AuPd$_3$Sn$_6$ (R$\bar{3}$m); r²SCAN; wavelength (dip in reflectance): 620 nm; reflectance (dip in reflectance): 65 %